DFT results

At the transition-state theory on ωB97M-V//r2SCAN+rVV10 level, tricarbonyl(cycloheptatriene)molybdenum adsorbed on methylated a-SiO2 slab modeling SiOCH, bearing 2.8 Si-CH3 groups and 1.4 OH groups per nm² (in-plane cell area 1.45 nm²) (remark: not checked against measurements; one patch of a glass that a learned potential made; the slab may have a lower form) shows a Arrhenius activation energy of molecular desorption (250 °C) of 0.74 eV, a log10 of the rate constant of molecular desorption in s⁻¹ (150 °C) of 9.7, a log10 of the rate constant of molecular desorption in s⁻¹ (250 °C) of 11.4 and a log10 of the rate constant of molecular desorption in s⁻¹ (350 °C) of 12.5.